Crystal  Symmetry  Case  Method  Remark  Result
free-standing (110)-oriented film of polar orthorhombic HfO2 (Pmn21, 4 cation layers thick)  -  orientation given in the axes of a 3.4 × 5.1 × 3.8 Å cell, both faces clean  one-shot HSE06 on r2SCAN+rVV10 orbitals and geometries  this method missed its lab check; the k-mesh can miss a band edge  ionisation energy (from the bulk band edge, mean of both faces) 7.93 eV
(111) surface of silicon with one H atop every top-layer Si atom  -  etch step H2O2(g) → H2O (near the surface, with no covalent bond to it) + O (on its neighbour Si and the site's own Si), with the surface's Si-Si (the named bond) parted (the first reaction of H2O2 near the Si-Si back bond of (*Si)3SiF), periodic surface cell, 1.15 nm² in area  r2SCAN+rVV10  not checked against measurements  adsorption energy before reaction (negative if bound) -0.29 eV; reaction energy (from the separated reactants to the product) -4.92 eV
PdCu4  P42/m, No. 84  after r2SCAN structural relaxation  HSE06 + Boltzmann transport with a constant mean free path  not checked against measurements  transverse orbital magnetoresistance Δρ/ρ (averaged over three axes, with field times mean free path at 100 T nm) 7.5 %; transverse orbital magnetoresistance Δρ/ρ (averaged over three axes, with field times mean free path at 1000 T nm) 120 %; longitudinal orbital magnetoresistance Δρ/ρ (averaged over three axes, with field times mean free path at 100 T nm) 4.2 %; longitudinal orbital magnetoresistance Δρ/ρ (averaged over three axes, with field times mean free path at 1000 T nm) 52 %
gaseous SnH2Ph  -  name: dihydrido(phenyl)tin  binary-encounter-Bethe (BEB) theory on Hartree-Fock orbitals with an ωB97M-V threshold  not checked against measurements  total electron-impact ionization cross section at 50 eV 16.6 Å²; total electron-impact ionization cross section at 70 eV 17.2 Å²; total electron-impact ionization cross section at 100 eV 16.4 Å²; total electron-impact ionization cross section at 200 eV 12.6 Å²; total electron-impact ionization cross section at 500 eV 7.26 Å²; total electron-impact ionization cross section at 1000 eV 4.36 Å²
amorphous SiO2 with 4.1 OH/nm²  -  reaction [C6H4N3]* + HfCl4 → Cl* + [C6H4N3]HfCl3 at a full inhibitor layer of benzotriazole (bound by benzotriazole + OH* → C6H4N3* + H2O; 2.1 per nm²), 1.45 nm² of surface per supercell  ωB97M-V//r2SCAN+rVV10  not checked against measurements; one patch of a glass that a learned potential made; the slab has a lower form  reaction energy (from the separated reactants to the adsorbed products) -0.41 eV; reaction energy (from the separated reactants to the separated products) 0.56 eV
bare hexagonal La2O3(0001)  -  Cl atom (in ClMoO2; bonded to Mo) of the adsorbed product of the step MoO2Cl2 → MoO2Cl* + Cl*, coverage 0.83 per nm²  r2SCAN ΔSCF on r2SCAN+rVV10 geometries  its lab check passed, but had no case like this; the product may have lower forms; a little less sure, as it converged slowly  core-level Cl 2p3/2 binding energy (from the vacuum level of the adsorbate-free surface, calibrated to one measured line) 202.70 eV
Σ37 (610)[001] symmetric tilt grain boundary in diamond-cubic Ge  -  -  DFT (r2SCAN)  from thin grains and few k-points, so it can be tenths of an eV off; may depend on the cell's size  highest occupied level relative to the bulk valence band maximum -0.30 eV; lowest empty level relative to the bulk conduction band minimum 0.00 eV
Mo2C (molybdenum hemicarbide)  Pbcn, No. 60  Cu interstitial  PBEsol on r2SCAN geometries  not checked against measurements  solution energy (against bulk Cu) 3.87 eV
(0001) surface of β-Si3N4 bearing 6.0 NH2 and 6.0 NH per square nanometer  -  band of the bend of NH bonded to two Si (mixed with the Si-N stretch of NH2 bonded to Si; the 3rd highest in wavenumber of 3 such; one mode per cell) at the reacting site after the step N-H* + SiMe2(NMe2)2 → N-SiMe2(NMe2)* + HNMe2, computational cell 1.5 nm² in area  DFT-PBEsol  such values missed their lab check in r2SCAN+rVV10; the product may have lower forms  harmonic wavenumber 906 cm-1
the reaction Co(Me-amd)* + H* → Co* + HMe-amd* on Si-terminated CoSi2(111)  -  HMe-amd: N,N'-dimethylacetamidine, Me-amd: N,N'-dimethylacetamidinate  harmonic transition-state theory on rev-vdW-DF2  this method missed its lab check on barriers; only an estimate, as no saddle converged  log10 of the forward rate constant in s⁻¹ (200 °C, per site at unit coverages) 0.8; log10 of the forward rate constant in s⁻¹ (300 °C, per site at unit coverages) 2.9; log10 of the forward rate constant in s⁻¹ (400 °C, per site at unit coverages) 4.4; log10 of the backward rate constant in s⁻¹ (300 °C, per site at unit coverages) 9.2
alpha-gallium sesquioxide  -  P-on-Ga substitution, +2 charge state, 1 × 10²⁰ defects per cm³, excluding phonon scattering by free carriers  HSE06 (partly with r2SCAN force constants) + T-matrix and Boltzmann transport  the same calculation in r2SCAN missed its lab check on dopants that give free carriers; the defect's scattering is probably a little low  mean phonon-defect scattering rate (1.5 THz) 0.96 ns⁻¹; mean phonon-defect scattering rate (2 THz) 4.1 ns⁻¹; mean phonon-defect scattering rate (3 THz) 57 ns⁻¹; mean phonon-defect scattering rate (4 THz) 81 ns⁻¹; mean phonon-defect scattering rate (6 THz) 86 ns⁻¹; mean phonon-defect scattering rate (8 THz) 110 ns⁻¹
three-Ga-backed N dangling-bond trap near SiO2 on polar-face GaN  -  1.0 Å into the GaN from interface 2, the N face, (000-1), of GaN against SiO2, total charge 0, reaction: among the atoms of N-H + H′2, a step that breaks H-H and forms N-H and Si-H  hybrid DFT (HSE06)  one path at one site in one model; not checked against measurements  energy of the initial state relative to the neutral passivated site alone and H2 in the gas 1.44 eV; energy of the final state relative to the neutral passivated site alone and H2 in the gas 1.44 eV
amorphous InGaZnO_x (In/Ga/Zn molar ratio 3/1/1)  -  Ga atom (bonded to 5 O; 3.82 Å from the defect) at an O vacancy holding two H (charge 0; as two H on metals; the missing O was bonded to 3 In; nearest metals In at 2.0 Å, In at 2.2 Å, In at 2.5 Å, Zn at 2.6 Å and In at 3.6 Å)  LAK on r2SCAN geometries  such values missed their lab check; a learned potential made the glass  quadrupole coupling C_Q of ⁷¹Ga 17.5 MHz
indium gallium oxide (amorphous, 1 In per 2 Ga)  -  In atom (bonded to 5 O; 3.88 Å from the defect) at an O vacancy holding one H (charge +1; as H on metal; the missing O was bonded to 4 Ga; nearest metals Ga at 1.8 Å, Ga at 2.0 Å, Ga at 2.2 Å, Ga at 2.2 Å and Ga at 3.3 Å)  LAK on r2SCAN geometries  such values missed their lab check, which had only other elements; a learned potential made the glass  quadrupole coupling C_Q of ¹¹⁵In -243 MHz
the aqueous conversion of [WO(H2PO4)2(OH)2(H2O)] (distorted octahedral, singlet, ligand bound by 2 phosphoryl O, protonated at phosphoryl O ×4) to [WO2(H2PO4)(H3PO4)(OH)(H2O)] (octahedral, singlet, ligand bound by 2 phosphoryl O, protonated at phosphoryl O ×5)  -  balanced by liquid water; ligand, in any protonation state: phosphate  PBE0-D3(BJ)/SMD//B3LYP-D4 with no outer waters  not checked against measurements  standard Gibbs energy change at 25 °C -2.5 kJ/mol
aqueous cleavage of the Al-O bond of Al(OH)2(H2O)-OSi(OH)3 (a cluster model of a silicate of Al) by NH2OH (by its O)  -  extra explicit waters: 3, etchant: 1 M, path: new group binds to the metal first  ωB97M-V/SMD//B3LYP-D4  this method missed its lab check; includes the metal's uptake of water; the metal may hold too few waters; forms with a further bridge, which can be much lower, were left out  electronic energy of the reactant complex relative to the separated reactants -99.6 kJ/mol; electronic energy of the first transition state relative to the separated reactants (Al-O forms) -63.8 kJ/mol; electronic energy of the first intermediate relative to the separated reactants (with the bond whole and a new group other than water on the metal) -95.5 kJ/mol; electronic energy of the second transition state relative to the separated reactants (2 H transfers) -44.7 kJ/mol; electronic energy of the second intermediate relative to the separated reactants (with the bond whole and a new group other than water on the metal) -66.8 kJ/mol; electronic energy of the third transition state relative to the separated reactants (Al-O breaks) -62.3 kJ/mol